Formula  System  Theory  Remark  Bond dissociation enthalpy, ΔH_298 [kJ/mol]  ΔG (298 K, 1 bar) [kJ/mol]  ΔG (500 K, 1 bar) [kJ/mol]  ΔG (700 K, 1 bar) [kJ/mol]
gas-phase reaction AlMe2(iPr-amd) → AlMe2 + iPr-amd  iPr-amd: N,N'-diisopropylacetamidinato  ωB97M-V//PBE0-D3(BJ)  not checked against measurements  516.9  457  416  374